DFT results

At the r2SCAN+D4 level, delta-Sb₂Te shows a ρ_calc of 6.41 g/cc, a decomposition energy (negative if stable) of 7 meV atom⁻¹ and a total density of states (TDOS) at EF of 0.05 per eV per atom.
According to r2SCAN+U+rVV10, trigonal strontium manganese fluoride SrMn₂F₆ (space group P3̄1m, trigonal) has a ρ_calc of 3.82 g/cc and a decomposition energy (negative if stable) of 46 meV atom⁻¹.
According to r²SCAN, olivine-type ScLiGeO₄ has a ρ_calc of 3.95 g/cc, a decomposition energy (negative if stable) of 5 meV atom⁻¹ and an atomisation energy per atom of 5.67 eV per atom.
At the r²SCAN level, triclinic yttrium zirconium titanium nitride Y₇Zr₈TiN₁₆ (space group P1̄, triclinic) (without spin polarization) shows a ρ_calc of 6.54 g/cc, an atomisation energy per atom of 6.80 eV per atom and a total density of states (TDOS) at EF of 0.264 per eV per atom.
At the r2SCAN+rVV10 level, ZnWB4C16N16 (space group P-3m1) shows a ρ_calc of 2.12 g/cc, a decomposition energy (negative if stable) of 594 meV atom⁻¹ and an atomisation energy per atom of 5.97 eV per atom.
At the r²SCAN level, hcp osmium shows a ρ_calc of 22.54 g/cc, a decomposition energy (negative if stable) of 1 meV atom⁻¹, an atomisation energy per atom of 8.12 eV per atom and a total density of states (TDOS) at EF of 0.58 per eV per atom. In experiments on it, the density is 22.6 g/cm³ (hexagonal) and the cohesive energy is 8.19 eV per atom (heat of sublimation).
At the HSE06 level, monoclinic lanthanum manganese titanium oxide La₂₄MnTi₇O₄₈ (space group Cm, monoclinic) shows a ρ_calc of 5.82 g/cc and a decomposition energy (negative if stable) of 66 meV atom⁻¹.
At the r²SCAN level, MnP-type iridium monosilicide (space group Pnma, orthorhombic) shows a ρ_calc of 12.95 g/cc, an atomisation energy per atom of 6.63 eV per atom and a total density of states (TDOS) at EF of 0.349 per eV per atom. When it is measured, the density is 13.1 g/cm³.
According to r²SCAN, triclinic Cd₃O₆S (space group P1̄, triclinic) has a ρ_calc of 5.50 g/cc, a decomposition energy (negative if stable) of -2 meV atom⁻¹ and an atomisation energy per atom of 3.75 eV per atom.
At the r²SCAN level, orthorhombic molybdenum cobalt boride MoCoB₂ (space group Pnma, orthorhombic) (without spin polarization) shows a ρ_calc of 8.12 g/cc, an atomisation energy per atom of 6.04 eV per atom and a total density of states (TDOS) at EF of 0.633 per eV per atom.
At the r²SCAN level, monoclinic GdB₂O₄F (space group P2₁/c, monoclinic) shows a ρ_calc of 5.60 g/cc, a decomposition energy (negative if stable) of 62 meV atom⁻¹ and an atomisation energy per atom of 6.71 eV per atom.
At the r2SCAN+rVV10 level, triclinic strontium tungsten nitride SrWN₃ (space group P1, triclinic) shows a ρ_calc of 7.35 g/cc, a decomposition energy (negative if stable) of 56 meV atom⁻¹ and an atomisation energy per atom of 5.82 eV per atom.